- epsilon-bismuth oxide, Eu_Bi defect: r2SCAN with HSE06 band edges (0/1-) charge transition level above the VBM 2.29 eV, (0/1-) charge transition level below the CBM 0.98 eV